DFT results

With HISS, we obtain for the ordered Mg$_{0.5}$Cd$_{0.5}$O(010) surface (space group Pmmn) (9.0 Å thick) an electron affinity of 2.60 eV. With optB88-vdW, we obtain for Li$_{Mg}$ in MgPtGa$_{3}$ (space group I4mm) (with 20% lithium) a density of states within about 0.4 eV of the Fermi level of 0.368 states/eV per atom. With PBEsol+U+SOC, we obtain for Mo$_{Zr}$ in ZrO$_{2}$ (space group P4$_{2}$/nmc) (1 of 8 replaced) a net spin moment of the cell of 1.998 μB, a largest spin moment on one atom of 1.820 μB and a largest orbital moment on one atom, in size of 0.084 μB. Calculations on the Ca$_{2}$CdBi$_{2}$(100) surface (space group Cmc2$_{1}$) (7.1 Å thick) with DFT-r2SCAN yield an electron affinity of 3.67 eV.